First-principles data

(101)-oriented alpha-cristobalite SiO2 with 4.9 Q3 Si-OH surface sites per nm², band of the N-Si stretch of SiH bonded to two N and O (mixed with the symmetric N-C stretch of CH3 bonded to N; one mode per cell) at the reacting site after the step Hf-O-H* + SiH(NMe2)3 → Hf-O-SiH(NMe2)2* + HNMe2 (earlier: HfCl4 binds at O-H and loses Cl as HCl, then H2O replaces the grafted group's Cl with OH, releasing HCl (three times)), 1.6 nm² cell by r2SCAN+rVV10 (remark: the product may have lower forms) → bond length averaged over the stretching bonds 1.804 Å, Cartesian force constant of the bonded pair projected onto the bond axis 12.5 eV/Å², contrib. of named motion to band 36 %
bare silicon (001) surface with a 2×1 reconstruction, band of the C-B stretch of BH2 bonded to C and Si (mixed with the Si-C stretch of C bonded to B and three Si; one mode per cell) at the reacting site after the step BH3(g) → BH2* + H* (at the two atoms of one dimer (bare Si and bare C)), 2.4 nm² cell by rev-vdW-DF2 (remark: the product may have lower forms) → bond length averaged over the stretching bonds 1.559 Å